Calculated properties

* KNa2PO4 (space group I-42m): PBEsol bulk modulus K 49 GPa
* Ir3RhCu (space group #8): PET-OMat-S (machine-learned potential) bulk modulus K 267 GPa
* Ti4ZnAlN2 (space group #187): PET-OMat-S (machine-learned potential) bulk modulus K 133 GPa
* Ba2AuO2Cl (space group #166): PBEsol bulk modulus K 47 GPa
* CaRhO6Br (space group P312): PBEsol bulk modulus K 106 GPa
* SrCdSn2O6 (space group R3): MACE-MPA-0 (machine-learned potential) bulk modulus K 115 GPa
* scandium aluminate (space group #161): PBEsol bulk modulus K 190 GPa; vs experimental value: ScAlO3 (orthorhombic perovskite, Pnma): bulk modulus 232 GPa (298 K)
* ZrAu2Al (space group #194): PBEsol bulk modulus K 153 GPa
* Cs2NaLiSe2 (space group #115): PBEsol bulk modulus K 21 GPa
* PbB2O3F2 (space group #157): rVV10 bulk modulus K 78 GPa
* Mg3Pt2Au (space group #123): PBEsol bulk modulus K 119 GPa
* K4AuI2Cl (space group #10): PBEsol bulk modulus K 13 GPa
* LaYBi2O4Se2 (space group #38): PBEsol bulk modulus K 81 GPa
* AuAsTe (space group #8): rVV10 bulk modulus K 40 GPa
* Au2AgZn4 (space group #166): PET-MAD-S 1.6 (machine-learned potential) bulk modulus K 88 GPa
* Hf5Ru3 (space group #123): MACE-MPA-0 (machine-learned potential) bulk modulus K 171 GPa
* ZrPd6Pt2 (space group #71): PBEsol bulk modulus K 216 GPa
* CsPbSbBr6 (space group #149): MACE-MPA-0 (machine-learned potential) bulk modulus K 8 GPa
* KVBrCl5 (space group #44): PET-MAD-S 1.6 (machine-learned potential) bulk modulus K 11 GPa
* RbSnAlF6 (space group #1): PBEsol bulk modulus K 21 GPa
* Ca8SnGeP2 (space group #139): MACE-MPA-0 (machine-learned potential) bulk modulus K 37 GPa
* Tl2NaRhF6 (space group Fm-3m): PET-OMAD-S (machine-learned potential) bulk modulus K 47 GPa
* CaLa2Se4 (space group #227): PBEsol bulk modulus K 46 GPa
* V2Al5Zn (space group #65): MACE-MPA-0 (machine-learned potential) bulk modulus K 117 GPa